Calculated properties

Q: What does r2SCAN meta-GGA give for CsK7Br2 in R-3m?
A: The E_f is -0.78 eV atom⁻¹.

Q: What does vdW-DF3-opt2 give for HfTe5 in Pmmn?
A: The E_f is -0.40 eV atom⁻¹.

Q: What does r2SCAN meta-GGA give for Pt3Sn2Bi in Cmcm?
A: The E_f is -0.48 eV atom⁻¹.

Q: What does r2SCAN meta-GGA give for TiIr2Be in Fm-3m?
A: The E_f is -0.89 eV atom⁻¹.

Task: estimate the r2SCAN meta-GGA result for SrFe4O7 in P-31c.
Answer: E_f -1.96 eV atom⁻¹

Q: What does r2SCAN+rVV10 give for PbIn2Te3 in Immm?
A: The E_f is -0.39 eV atom⁻¹.

Task: estimate the r2SCAN meta-GGA result for Sc2Mg6N in P-3m1.
Answer: E_f -0.49 eV atom⁻¹

Task: estimate the r2SCAN meta-GGA result for Li4Al8Nb3VN16 in P21.
Answer: E_f -1.33 eV atom⁻¹

Q: What does r2SCAN+rVV10 give for Mg3H4O in P3m1?
A: The E_f is -0.90 eV atom⁻¹.

Q: What does r2SCAN meta-GGA give for K4NaCo12Te12 in Cmmm?
A: The E_f is -0.31 eV atom⁻¹.

Q: What does r2SCAN+rVV10 give for W2N3 in P63/mmc?
A: The E_f is -0.24 eV atom⁻¹.

Q: What does r2SCAN meta-GGA give for LaIrB in P42/mmc?
A: The E_f is -0.38 eV atom⁻¹.